Calculated properties

Task: estimate the r2SCAN+rVV10//rev-vdW-DF2 result for the reaction CH2NH* → CH2N* + H* on Al-terminated Al3Ta(110) (remark: the same calculation in rev-vdW-DF2 missed its lab check).
Answer: activation barrier from the adsorbed reactant 1.37 eV and energy of the transition state relative to the gas-phase reactant -0.30 eV

Q: What does r2SCAN give for an O atom (neighbours In at 2.06 Å (which has 6 O), In at 2.08 Å (5 O), In at 2.09 Å (5 O), In at 2.46 Å (6 O); 3.97 Å from the defect) at interstitial H (charge -1; as H on metal; nearest metals In at 1.8 Å, In at 2.1 Å, Zn at 2.3 Å, In at 3.2 Å and In at 3.3 Å) in a-InGaZnO (In:Ga:Zn = 5:1:3) (remark: such values missed their lab check; a learned potential made the glass; usually not the lowest form at this charge; includes a lasting rearrangement of the glass)?
A: The quadrupole coupling C_Q of ¹⁷O is 3.55 MHz and the field-gradient asymmetry η is 0.32.

Task: estimate the LAK on r2SCAN geometries result for a Zn atom (bonded to 3 O and 1 H; to 4 O without the defect; 1.81 Å from the defect) at an O vacancy holding one H (charge +1; as H on metal; the missing O was bonded to 2 In and 2 Zn; nearest metals Zn at 1.8 Å, Zn at 2.0 Å, In at 2.3 Å, In at 2.6 Å and Ga at 3.4 Å) in a-InGaZnO (In:Ga:Zn = 2:1:1) (remark: such values missed their lab check; a learned potential made the glass).
Answer: quadrupole coupling C_Q of ⁶⁷Zn -15.4 MHz

Q: What does r2SCAN give for an In atom (with a share of the trapped electrons; neighbours O at 2.16, 2.20, 2.27, 2.36 and 2.44 Å; nearest metal Zn at 3.07 Å; 1.9 Å from the defect) at an O vacancy (charge 0; the missing O was bonded to 2 In and 1 Zn; nearest metals Zn at 1.6 Å, In at 1.9 Å, In at 2.3 Å, Zn at 2.7 Å and Zn at 3.1 Å) in indium zinc oxide (amorphous, 1 In per 3 Zn) (remark: such values missed their lab check, which had only other elements; a learned potential made the glass; it may ionize in a larger cell)?
A: The quadrupole coupling C_Q of ¹¹⁵In is 208 MHz and the field-gradient asymmetry η is 0.61.

Q: What does LDA give for a parallel bilayer of WS2 sliding from AbA BcB to AbA CaC stacking (at -1% biaxial strain, sites lettered from the bottom, anions in capitals) (remark: not checked against measurements)?
A: The 2D elastic constant C11 of one layer is 170.7 N/m and the 2D elastic constant C12 of one layer is 34.0 N/m.

Task: estimate the rev-vdW-DF2 result for the reaction Ta(N(CH3)2)5(NH)* → Ta(N(CH3)2)4(NH)* + N(CH3)2* on N-terminated ε-TaN(10-11) (remark: this method missed its lab check).
Answer: activation barrier from the adsorbed reactant 0.64 eV

Task: estimate the RPBE result for a single Ir adatom at a square-microfacet (A-type) step on the Ru(0001) surface (remark: the same calculation in r2SCAN+rVV10 missed its lab check on metal adatoms).
Answer: adsorption energy at the step's foot, from the free atom (negative if bound) -6.477 eV

Q: What does HSE06 give for Ta_{i} in monoclinic HfO2 (No. 14) (-2 charge state, S = 1/2, symmetry close to C1) (remark: this charge is never the stable one)?
A: The net spin on all the Hf atoms is 0.19 electrons, the net spin on all the O atoms is 0.31 electrons and the net spin on all the Ta atoms is 0.51 electrons.

Task: estimate the transition-state theory on optB88-vdW//r2SCAN+rVV10 result for the reaction N-H* + SiMe3(OMe) → N-SiMe3* + MeOH (SiMe3(OMe) = methoxytrimethylsilane) on amorphous Si3N4 surface with 4.3 NH2 nm⁻² and 4.3 NH nm⁻² (lateral cell area 1.16 nm², under 10 Pa of gas) (remark: r2SCAN+rVV10 missed its lab check on sticking probabilities; a higher saddle may lie on the way; its edge-sharing tetrahedra may be unusually reactive; one patch of a glass that a learned potential made; the slab has a lower form).
Answer: log10 of the net rate per site in s⁻¹, ignoring competing reactions (150 °C) -9.6, log10 of the net rate per site in s⁻¹, ignoring competing reactions (250 °C) -8.3, log10 of the net rate per site in s⁻¹, ignoring competing reactions (350 °C) -7.4 and log10 of the net rate per site in s⁻¹, ignoring competing reactions (450 °C) -6.8

Q: What does ωB97X-D3(BJ) give for the gas-phase reaction SiCl3(CH2CH2CH3) + cyclo[CH2SiH2CH2SiH2] → SiCl2(CH2CH2CH3)(CH2SiH2CH2SiH2Cl) (second reactant: a molecular model of a carbosilane ring of two Si; surface modeled: a low-k organosilicate)?
A: The activation entropy at 298 K and 1 bar (from separated reactants, singlet path) is -196.6 J/(mol K) and the zero-point contribution to the activation enthalpy (from separated reactants, singlet path) is 9.2 kJ/mol.

Q: What does rev-vdW-DF2 give for a layer of atomic O on the Si-terminated Mo3Si(110) surface (oxygen coverage 4.4 nm⁻²) (remark: this method missed its lab check on pure metals)?
A: The mean adsorption energy per O atom (O taken from gaseous H2O minus H2, negative if exothermic) is -0.83 eV.

Task: estimate the r2SCAN-D4//ωB97X-D3(BJ) result for the gas-phase dissociative electron attachment e⁻ + MeOCH2CH2OMe → CH3OCH2CH2OCH2 + H⁻ (parent molecule: 1,2-dimethoxyethane) (remark: not checked against measurements).
Answer: thermochemical threshold energy at 0 K 3.19 eV

Q: What does a collision-limit estimate on PBE0-D3(BJ) give for the gas-phase reaction Ti(OH) → Ti + OH (remark: not checked against measurements; a ground state's spin is unsure)?
A: The log10 of an upper bound on the high-pressure rate constant in s⁻¹ (200 °C) is -34.9, the log10 of an upper bound on the high-pressure rate constant in s⁻¹ (300 °C) is -26.1 and the log10 of an upper bound on the high-pressure rate constant in s⁻¹ (400 °C) is -19.9.

Task: estimate the LAK on r2SCAN geometries result for an O atom (bonded to 3 In and 1 Zn; 2.47 Å from the defect) at interstitial H (charge -1; as a hydroxyl; nearest metals Zn at 2.2 Å, In at 2.5 Å, In at 2.7 Å, Ga at 3.3 Å and Ga at 3.3 Å) in amorphous In-Ga-Zn oxide (In:Ga:Zn = 3:1:2) (remark: such values missed their lab check; a learned potential made the glass; the structure isn't a minimum in HSE06; it may ionize in a larger cell; metals trap two of the electrons, and in HSE06 such forms are almost never as stable as charge +1; includes a lasting rearrangement of the glass).
Answer: quadrupole coupling C_Q of ¹⁷O 1.82 MHz

Task: estimate the r2SCAN+rVV10 result for layered hexagonal (held flat) AlN with Cr on 50% of the cation sites (stress-free, one quasi-random Al24Cr24N48 cell).
Answer: mean Bader charge of Al 2.52 e, mean Bader charge of Cr 1.57 e and mean Bader charge of N -2.05 e

Q: What does rev-vdW-DF2 give for HCN adsorbed on the Hf/N termination of HfN(100) (remark: the program warned about an electronic state)?
A: The zero-point energy change on adsorption is 0.05 eV, the net Bader charge on the adsorbate is -1.08 e, the work function change on adsorption (one adsorbate per 1.03 nm²) is 0.27 eV and the highest harmonic wavenumber of the adsorbate is 2874 cm-1.

Q: What does B2GP-PLYP-D3(BJ)//ωB97X-D3(BJ) give for gaseous RhI2 (name: rhodium diiodide) (remark: a ground state's spin is unsure)?
A: The electronic energy of the doublet relative to the quartet is -0.07 eV.

Task: estimate the r2SCAN molecular dynamics result for one impact of a neutral 25 eV Ar atom on Cl-terminated Si(100)-(2×1) (one Cl per dimer atom) (incident along the normal, on a line that passes 1.91 Å from Si 1.2 Å below the top and 0.14 Å from Si 2.5 Å below the top, slab at 0 K, depths below the host's highest atom, negative above it) (remark: the slab is thin for this impact; one trajectory, not a mean).
Answer: depth of the projectile (at 1.2 fs) -4.56 Å, depth of the projectile (at 7.1 fs) -3.91 Å, depth of the projectile (at 13 fs) -3.26 Å, depth of the projectile (at 19 fs) -2.61 Å, depth of the projectile (at 25.1 fs) -1.96 Å and depth of the projectile (at 31.2 fs) -1.31 Å

Task: estimate the r2SCAN result for an extra F atom in amorphous Ti37Al27C36 (in one cell, at the highest saddle of the easiest endless path, with nearby atoms Al 1.73, Ti 2.01, Al 2.54 Å away, without zero-point energy) (remark: not checked against measurements; a cell of the glass isn't fully settled; for H in metallic glasses such barriers are mostly above the measured ones; a learned potential made the glass).
Answer: activation energy of permeation (per atom, from F2 gas) -2.58 eV and activation energy of diffusion 1.71 eV

Task: estimate the r2SCAN with half a core hole result for an O atom (neighbours Zn at 1.98 Å (which has 4 O), In at 2.11 Å (5 O), Zn at 2.12 Å (5 O), In at 2.27 Å (6 O)) in amorphous In-Ga-Zn oxide (In:Ga:Zn = 2:2:1) (defect-free, quenched sample 4, 1 eV broadening, energy scale calibrated to ZnO's measured peak) (remark: not checked against measurements; a learned potential made the glass).
Answer: peak cross-section of the O K-edge absorption (1st of 4 peaks) 0.94 Mb, peak cross-section of the O K-edge absorption (2nd of 4 peaks) 0.96 Mb, peak cross-section of the O K-edge absorption (3rd of 4 peaks) 0.66 Mb and peak cross-section of the O K-edge absorption (4th of 4 peaks) 0.48 Mb

Q: What does ωB97M-V/SMD//B3LYP-D4 with no outer waters give for the displacement of 3 H2O from aqueous [Fe(H2O)6]³⁺ by one C7H3NO4²⁻ ion to form [Fe(C7H3NO4)(H2O)3]⁺ (ligand, in any protonation state: dipicolinate) (remark: this method missed its lab check; the method's mean absolute error on like measurements is 8.1 log units)?
A: The log10 of the binding constant at 25 °C is 32.7 and the standard Gibbs energy of reaction at 25 °C is -186.5 kJ/mol.

Q: What does ωB97M-V//ωB97X-D3(BJ) give for gaseous BMe(O2CH) (name: (formato)(methyl)boron) (remark: not checked against measurements)?
A: The adiabatic electron affinity is 0.70 eV.

Q: What does HSE06 give for Zn_{Ga} in monoclinic Ga2O3 (charge 0, spin 1/2, on the Ga site with 4 O at a mean 1.84 Å, about Cs symmetry, nucleus: Ga with 6 O at 1.94 to 2.09 Å, 3.71 Å from the atom with the most spin) (remark: the isotropic part lacks core polarization)?
A: The isotropic ⁶⁹Ga hyperfine coupling a is -3.35 MHz and the axial ⁶⁹Ga hyperfine coupling b (A∥ = a + 2b) is 0.33 MHz.

Q: What does DD-RSH-CAM give for In_{Si} in Si2CN4 (No. 41)?
A: The distance from the In atom to its nearest neighbour, N (charge +1) is 1.98 Å, the displacement of the In atom from the lattice site (charge +1) is 0.45 Å, the distance from the In atom to its nearest neighbour, N (charge 0) is 2.00 Å, the displacement of the In atom from the lattice site (charge 0) is 0.45 Å, the distance from the In atom to its nearest neighbour, N (charge -1) is 2.03 Å and the displacement of the In atom from the lattice site (charge -1) is 0.31 Å.